Computed values

Formula; Symmetry; Case; Theory; Remark; Result
amorphous InGaZnO4; -; "In atom (neighbours O at 2.08, 2.09, 2.14, 2.25, 2.30 and 2.47 Å; nearest metal Zn at 3.19 Å; 5.2 Å from the defect) at an O vacancy (charge +1; the missing O was bonded to 2 In, 1 Ga and 1 Zn; nearest metals Ga at 1.7 Å, In at 2.4 Å, Zn at 2.6 Å, In at 2.8 Å and Zn at 3.2 Å)"; LAK on r2SCAN geometries; "a learned potential made the glass; this form is never the stable one in HSE06"; "net s spin on the atom (in its PAW sphere) 0.002 electrons; net p spin on the atom (in its PAW sphere) 0.001 electrons; net d spin on the atom (in its PAW sphere) 0.000 electrons"
Nb3 S6 Sn1; P6322; r2SCAN structure; LAK + Boltzmann transport with a constant mean free path; not checked against measurements; "transverse orbital magnetoresistance Δρ/ρ (averaged over three axes, with field times mean free path at 100 T nm) 0.77 %; transverse orbital magnetoresistance Δρ/ρ (averaged over three axes, with field times mean free path at 1000 T nm) 38 %; longitudinal orbital magnetoresistance Δρ/ρ (averaged over three axes, with field times mean free path at 100 T nm) 0.024 %; longitudinal orbital magnetoresistance Δρ/ρ (averaged over three axes, with field times mean free path at 1000 T nm) 0.28 %"
wurtzite AlN with 12.5% Be and 12.5% Ge on the cation sublattice; -; stress-free, one quasi-random Al36Be6Ge6N48 cell, single domain; r²SCAN; the same calculation in r2SCAN+rVV10 missed its lab check; "piezoelectric constant d33 4.1 pm/V; piezoelectric constant d31 -1.7 pm/V; piezoelectric constant d15 -2.1 pm/V; piezoelectric constant d33,f of a clamped film (along c) 3.20 pm/V"
Si(111), with one OH on each top Si atom; -; etch step (*Si)3Si(OH) + HF(g) → (*Si)3SiF + H2O(g) (HF replacing OH), 1.15 nm² cell; ωB97M-V//r2SCAN+rVV10 with a CCSD(T) cluster correction; not checked against measurements; "adsorption energy before reaction (negative if bound) -0.66 eV; reaction energy (from the separated reactants to the separated products) -0.27 eV; reaction energy (from the separated reactants to the adsorbed products, before desorption) -0.56 eV; desorption energy of the gaseous product 0.29 eV"
wurtzite AlN with 12.5% Mg and 12.5% Hf on the cation sublattice; -; stress-free, one quasi-random Al36Mg6Hf6N48 cell, single domain; GGA-PBEsol; not checked against measurements; "elastic constant C11 312 GPa; elastic constant C12 140 GPa; elastic constant C13 120 GPa; elastic constant C33 222 GPa; elastic constant C44 98 GPa"
Se-doped ZnO (P63mc, 2.78% of O sites substituted, 1.2×10²¹ cm⁻³); -; periodic array of neutral dopants, at the undoped r2SCAN lattice, no spin-orbit coupling; HSE06 on r2SCAN geometries; not checked against measurements; "band velocity relative to the undoped band's (corrected for the array's band folding, conduction band, at the level that one electron per dopant would reach) 1.01; spectral weight kept by the unfolded band (conduction band, at the level that one electron per dopant would reach) 95 %; share of the band on Se (conduction band, at the level that one electron per dopant would reach) 1.9 %; share of the band on the replaced atom before doping (conduction band, at the level that one electron per dopant would reach) 1.5 %"
surface reaction CH3* → CH2* + H* on the Si-terminated PtSi(011) surface (axes b < a < c); -; -; harmonic transition-state theory on RPBE//rev-vdW-DF2; -; "log10 of the forward rate constant in s⁻¹ (200 °C) -8.6; log10 of the forward rate constant in s⁻¹ (300 °C) -4.9; log10 of the forward rate constant in s⁻¹ (400 °C) -2.3; log10 of the backward rate constant in s⁻¹ (300 °C, per site at unit coverages) 3.8"
reaction Ti(cyclo[CCHCHCHCH])(CH3)2(Cp)* → Ti(CH3)2(Cp)* + cyclo[CCHCHCHCH]* on N/Ti-terminated TiN(100); -; -; RPBE//rev-vdW-DF2; this method puts whole depositions too far uphill; reaction energy (each species adsorbed separately) -0.13 eV
the intermediate in the aqueous cleavage of the Si-Cl bond of Si(OSiH3)(OH)2-Cl (a cluster model of SiO2 with leftover Cl) by acid hydrolysis with H3O⁺; -; "3 further explicit waters, etchant at 1 mol/L, associative path; at this point: adduct"; B3LYP-D4/C-PCM; -; Si-Cl distance (bond to the leaving group) 2.315 Å
wurtzite AlN with Mg on 4.17% of the cation sites and Ge on 4.17% of the cation sites; -; stress-free, one quasi-random Al44Mg2Ge2N48 cell; r²SCAN; the same calculation in r2SCAN+rVV10 missed its lab check; "optical permittivity perpendicular to c 4.23; optical permittivity along c 4.42"
reaction hfac* → CF2C(O)CHC(CF3)O* + F* on Al-terminated θ-CuAl2(001); -; hfac: hexafluoroacetylacetonate; r2SCAN+rVV10//rev-vdW-DF2; "the same calculation in rev-vdW-DF2 missed its lab check; the surface itself rearranges"; activation barrier from the adsorbed reactant 0.28 eV
non-crystalline In2O3; -; "In atom (bonded to 5 O; 3.16 Å from the defect) at an O vacancy holding two H (charge 0; as two H on metals; the missing O was bonded to 4 In; nearest metals In at 2.1 Å, In at 2.4 Å, In at 2.7 Å, In at 2.8 Å and In at 3.5 Å)"; LAK on r2SCAN geometries; "such values missed their lab check, which had only other elements; a learned potential made the glass; includes a lasting rearrangement of the glass"; quadrupole coupling C_Q of ¹¹⁵In 251 MHz
Pbca-HfO2 (antipolar orthorhombic polymorph); -; clamped to the polar phase's (111) plane at +1% biaxial strain, in its own lowest orientation; LDA; not checked against measurements; "shortest edge of the pseudocubic cell 4.981 Å; middle edge of the pseudocubic cell 5.018 Å; longest edge of the pseudocubic cell 5.200 Å"
electron-induced heterolytic cleavage of gas-phase AgS into the Ag cation and the S anion; -; -; ωB97M-V//ωB97X-D3(BJ); not checked against measurements; thermochemical threshold energy at 0 K 7.55 eV
monoclinic ZrO2; -; Mo(Zr), net spin 0 μB at charge +2 and 1 μB at charge +1; r²SCAN; "the host also self-traps holes; such energies were too low in their lab check"; "vertical emission energy if radiative (hole capture at charge +1) 0.81 eV; vertical photoionization energy (hole release from charge +2) 2.46 eV"
Cu; Fm-3m; Si_Cu–Cl_Cu defect pair, 108-site supercell, 4.53 Å apart, on lattice sites 4.37 Å apart, sharing 2 host neighbours; PBEsol on rescaled r2SCAN geometries; the same calculation in r2SCAN missed its lab check on indium's pairs in Cu and Ag; binding energy (positive if they attract) -0.040 eV